Computed values

Task: estimate the r2SCAN meta-GGA result for an O atom (bonded to 1 Ga and 2 Zn; 2.15 Å from the defect) at an O vacancy holding two H (charge +2; as one H on metal and a hydroxyl; the missing O was bonded to 2 In, 1 Ga and 1 Zn; nearest metals Ga at 1.9 Å, Zn at 2.1 Å, In at 2.3 Å, In at 2.5 Å and Zn at 3.3 Å) in InGaZnO4 (amorphous, quench rate = 3 K/ps) (remark: not checked against measurements; a learned potential made the glass; without the cell's charged background, about 0.2 eV higher per unit of positive charge; with the core hole its sign may differ).
Answer: initial-state O 1s binding-energy shift (relative to its element's mean in the defect-free film) 0.40 eV and initial-state O 1s binding-energy shift (relative to the same atom without the defect) 0.26 eV